Simulation summary

Crystal; Space group; System; Method; Result
AgHg2AlTe4; I-42m; temperature: 300 K; r2SCAN+rVV10; "phonon thermal conductivity in the a direction inside one 100 nm grain 0.47 W/m-K; lattice thermal conductivity along the b axis within a single 100 nm grain 0.47 W/m-K; c-axis lattice thermal conductivity of a single 100 nm grain 0.32 W/m-K"
Na2CoS2; Ibam; -; r²SCAN; "centroid of the Na-projected phonon DOS 147 1/cm; centroid of the Co-projected phonon DOS 172 1/cm; centroid of the S-projected phonon DOS 211 1/cm"